Computed values

Formula & System & Theory & Remark & Zirconium 3d5/2 ionisation energy referred to the adsorbate-free surface's vacuum level after calibration against a single measured line [eV] \\
\hline
(101)-oriented α-cristobalite SiO$_{2}$ with a single-silanol surface concentration of 4.9 × 10¹⁴ cm⁻² & Zr atom (in C4H13N2OZr; bonded to 2 N and O, and to 2 O of the surface) of the adsorbed product of the step O-Zr(NMe2)3* + H2O → O-Zr(NMe2)2(OH)* + HNMe2 (earlier: Zr(NMe2)4 binds at O-H and loses NMe2 as HNMe2), adsorbate coverage of 0.61 per nm² & PBEsol ΔSCF on r2SCAN+rVV10 geometries & its lab check passed, but had no case like this; its calibration, in a metal, may not carry over; the product may have lower forms; less sure for a transition metal in a compound & 186.72 \\
hydroxylated monoclinic ZrO$_{2}$($\bar{1}$11) surface (4.5 bridging OH/nm²) & surface Zr atom (bonded to 6 O, and to N of the adsorbate; 1.5 Å below the adsorbate-free surface's top heavy atom; one of 2 alike) beside the adsorbed product of the step O-H* + Zr(NEtMe)4 → O-Zr(NEtMe)3* + HNEtMe, adsorbate coverage of 0.75 per nm² & PBEsol ΔSCF on r2SCAN+rVV10 geometries & its lab check passed, but had no case like this; its calibration, in a metal, may not carry over; the product may have lower forms; less sure for a transition metal in a compound & 185.74 \\